Calculated properties

cubic Dy2O3, lead substituting for dysprosium, Wyckoff 8a site with 6 O neighbours, mean distance 2.28 Å, under the most favourable growth conditions, Δμ_Pb = -1.39 eV and Δμ_Dy = -7.83 eV relative to the elemental phases
functional: r2SCAN with HSE06 band edges
remark: the defect may not keep this charge in a larger cell; the guest's 4f shell is frozen; not checked against measurements
defect formation energy at the valence band maximum (q = -3): 14.39 eV

ordered Hf0.5Zr0.5O2 in P-1, no. 2, platinum incorporated on the hafnium sublattice (Pt_Hf), ordered alloy, at the chemical-potential limit that minimizes the defect formation energy, μ_Pt = 0 eV and μ_Hf = -9.21 eV referenced to the elements
functional: r2SCAN with HSE06 band edges
remark: not checked against measurements
defect formation energy at the valence band maximum (q = -4): 16.38 eV
formation energy (EF = Eg/2): 1.43 eV

ordered In0.25Al0.75P in P-43m, no. 215, tungsten interstitial defect (W_i), ordered alloy, under the most favorable growth conditions for the defect, Δμ_W = -0.09 eV relative to the elemental phase
functional: r2SCAN with HSE06 band edges
remark: a lower state may be missing; the defect may not keep this charge in a larger cell; an unsure finite-size correction; not checked against measurements
defect formation energy at the valence band maximum (q = +4): 2.94 eV

rhombohedral Sb2Te3 in R-3m, Sn on Te's site, on the 6c site with 3 Sb neighbours at a mean 3.00 Å, with the pure elements as reservoirs
functional: HSE06 hybrid DFT
remark: an unsure finite-size correction; a lower state may be missing; not checked against measurements
defect formation energy at the valence band maximum (q = 0): 0.97 eV

ordered In0.5Al0.5P in P-4m2, no. 115, nickel incorporated on the indium sublattice (Ni_In), at the chemical-potential limit giving the lowest formation energy, Δμ(Ni) = -0.66 eV, Δμ(In) = -0.45 eV (elemental references)
functional: r2SCAN with HSE06 band edges
remark: not converged with the cell's size; not checked against measurements
defect formation energy at the valence band maximum (q = +1): 1.89 eV

luzonite Ga3AlAs4 in P-43m, Ca on Al's site, an ordered alloy, in the growth that favours it most, with chemical potentials relative to the elements of -2.56 eV for Ca and -1.21 eV for Al
functional: r2SCAN with HSE06 band edges + a polaron self-interaction correction
remark: not converged with the cell's size; not checked against measurements
defect formation energy at the valence band maximum (q = 0): 2.52 eV

ordered Sc0.125Al0.875N in Cm, no. 8, vanadium incorporated on the aluminum sublattice, ordered alloy, lattice site 2a, coordination shell N ×4 at avg. 1.91 Å, best-case growth for forming this defect, Δμ(V) = -0.57 eV, Δμ(Al) = -1.12 eV w.r.t. the pure elements
functional: r2SCAN with HSE06 band edges
remark: the host itself is unstable; the chemical potentials are unsure; an unsure finite-size correction; not checked against measurements
defect formation energy at the valence band maximum (q = -3): 16.70 eV

2H-WSe2, cerium incorporated on the tungsten sublattice (Ce_W), μi = μi(pure element) for every species
functional: HSE06 hybrid DFT
remark: a hybrid suits this metal reservoir poorly; not checked against measurements
defect formation energy at the valence band maximum (q = -1): -0.02 eV

YAG (Y3Al5O12) in Ia-3d, no. 230, palladium incorporated on the aluminum sublattice (Pd_Al), site 16a, first shell 6 × O at 1.92 Å on average, in the dopant's best-case growth limit, with Pd at -0.11 eV and Al at -6.85 eV versus their elemental reference phases
functional: r2SCAN with HSE06 band edges
remark: the defect may not keep this charge in a larger cell; not checked against measurements
defect formation energy at the valence band maximum (q = +2): -1.18 eV

α-TeO2, iridium incorporated on the tellurium sublattice (Ir_Te), μi = μi(pure element) for every species
functional: HSE06 hybrid DFT
remark: an unsure finite-size correction; a hybrid suits this metal reservoir poorly; not checked against measurements
defect formation energy at the valence band maximum (q = -5): 17.12 eV

rhombohedral LaAlO3, tantalum incorporated on the aluminum sublattice (Ta_Al), at the chemical-potential limit giving the lowest formation energy, Δμ(Ta) = 0 eV, Δμ(Al) = -1.61 eV (elemental references)
functional: r2SCAN with HSE06 band edges
remark: not checked against measurements
defect formation energy at the valence band maximum (q = +2): -6.73 eV
formation energy (EF = Eg/2): -1.41 eV

ferroelectric LiNbO3, iridium incorporated on the niobium sublattice (Ir_Nb), μi = μi(pure element) for every species
functional: HSE06 hybrid DFT
remark: a hybrid suits this metal reservoir poorly; not checked against measurements
defect formation energy at the valence band maximum (q = 0): 8.45 eV
defect formation energy at the valence band maximum (q = -1): 11.10 eV
defect formation energy at the valence band maximum (q = -2): 14.12 eV

Ta3N5 in Cmcm, Ir on Ta's site, on the 8f site with 6 N neighbours at a mean 2.09 Å, with chemical potentials relative to the elements of -0.44 eV for Ir and -1.68 eV for Ta
functional: r2SCAN with HSE06 band edges
remark: not checked against measurements
defect formation energy at the valence band maximum (q = -1): 6.91 eV
defect formation energy at the valence band maximum (q = -2): 8.46 eV
formation energy (EF = Eg/2): 5.78 eV

ordered AlSb0.5As0.5 in P-4m2, no. 115, chlorine incorporated on the arsenic sublattice (Cl_As), ordered alloy, at the chemical-potential limit that minimizes the defect formation energy, μ_Cl = -2.47 eV and μ_As = -1.22 eV referenced to the elements
functional: r2SCAN+rVV10 with HSE06 band edges
remark: not checked against measurements
defect formation energy at the valence band maximum (q = +2): 0.69 eV
defect formation energy at the valence band maximum (q = 0): 2.15 eV
defect formation energy at the valence band maximum (q = -2): 5.81 eV
formation energy (EF = Eg/2): 2.02 eV

Si2CN4 in Aea2, no. 41, tantalum incorporated on the carbon sublattice (Ta_C), at chemical potentials of -3.38 eV (Ta) and 0 eV (C) with respect to the elemental reference phases
functional: r2SCAN with HSE06 band edges
remark: the host itself is unstable; the chemical potentials are unsure; not converged with the cell's size; an unsure finite-size correction; not checked against measurements
defect formation energy at the valence band maximum (q = -3): 16.86 eV
defect formation energy at the valence band maximum (q = -4): 23.32 eV
defect formation energy at the valence band maximum (q = -5): 28.89 eV

ordered Ga0.75Al0.25P in P-43m, no. 215, tungsten interstitial defect (W_i), ordered alloy, under the most favorable growth conditions for the defect, Δμ_W = 0 eV relative to the elemental phase
functional: r2SCAN with HSE06 band edges
remark: a lower state may be missing; not checked against measurements
defect formation energy at the valence band maximum (q = +2): 3.07 eV
defect formation energy at the valence band maximum (q = +1): 3.62 eV
defect formation energy at the valence band maximum (q = 0): 4.72 eV
defect formation energy at the valence band maximum (q = -2): 10.19 eV
formation energy (EF = Eg/2): 4.72 eV

cubic Sc2O3, rhodium incorporated on the scandium sublattice (Rh_Sc), site 8a, first shell 6 × O at 2.12 Å on average, in the dopant's best-case growth limit, with Rh at 0 eV and Sc at -7.41 eV versus their elemental reference phases
functional: r2SCAN with HSE06 band edges
remark: not checked against measurements
defect formation energy at the valence band maximum (q = +3): -3.16 eV
defect formation energy at the valence band maximum (q = +2): -2.67 eV
defect formation energy at the valence band maximum (q = +1): -1.58 eV
defect formation energy at the valence band maximum (q = 0): 0.22 eV
defect formation energy at the valence band maximum (q = -1): 4.33 eV
defect formation energy at the valence band maximum (q = -2): 8.68 eV

BiSbTe3 in P2/m, no. 10, iron incorporated on the bismuth sublattice (Fe_Bi), ordered alloy, at the chemical-potential limit that minimizes the defect formation energy, μ_Fe = -0.1 eV and μ_Bi = -0.52 eV referenced to the elements
functional: r2SCAN+rVV10 with HSE06 band edges
remark: an unsure finite-size correction; not checked against measurements
defect formation energy at the valence band maximum (q = 0): 0.68 eV
defect formation energy at the valence band maximum (q = -1): 0.85 eV
formation energy (EF = Eg/2): 0.55 eV

tetragonal PbTiO3 in P4mm, interstitial Mo, with the pure elements as reservoirs
functional: HSE06 hybrid DFT
remark: a lower state may be missing; a hybrid suits this metal reservoir poorly; not checked against measurements
defect formation energy at the valence band maximum (q = 0): 3.99 eV

ordered Mg0.5Zn0.5Se in P-4m2, no. 115, silicon interstitial defect (Si_i), ordered alloy, under the most favorable growth conditions for the defect, Δμ_Si = 0 eV relative to the elemental phase
functional: r2SCAN+rVV10 with HSE06 band edges
remark: a lower state may be missing; not checked against measurements
defect formation energy at the valence band maximum (q = +2): 0.59 eV
defect formation energy at the valence band maximum (q = +1): 2.01 eV
defect formation energy at the valence band maximum (q = 0): 3.59 eV
defect formation energy at the valence band maximum (q = -1): 6.43 eV
defect formation energy at the valence band maximum (q = -2): 9.23 eV
formation energy (EF = Eg/2): 3.48 eV

1T-HfS2 in P-3m1, interstitial Pd, in the growth that favours it most, with chemical potentials relative to the elements of -0.06 eV for Pd
functional: r2SCAN+rVV10 with HSE06 band edges
remark: a lower state may be missing; not checked against measurements
defect formation energy at the valence band maximum (q = +2): -1.15 eV
defect formation energy at the valence band maximum (q = +1): -0.48 eV
defect formation energy at the valence band maximum (q = 0): 0.26 eV
formation energy (EF = Eg/2): 0.26 eV

c-BAs, strontium incorporated on the boron sublattice (Sr_B), μi = μi(pure element) for every species
functional: HSE06 hybrid DFT
remark: not converged with the cell's size; not checked against measurements
defect formation energy at the valence band maximum (q = +1): 5.70 eV

rhombohedral YOF, selenium incorporated on the oxygen sublattice (Se_O), at the chemical-potential limit giving the lowest formation energy, Δμ(Se) = 0 eV, Δμ(O) = -2.71 eV (elemental references)
functional: r2SCAN with HSE06 band edges
remark: not checked against measurements
defect formation energy at the valence band maximum (q = -4): 28.37 eV
formation energy (EF = Eg/2): 3.41 eV

α-Ga2O3, silver interstitial defect (Ag_i), μi = μi(pure element) for every species
functional: HSE06 hybrid DFT
remark: a lower state may be missing; the guest may have taken a host atom's site; not checked against measurements
defect formation energy at the valence band maximum (q = +4): -0.50 eV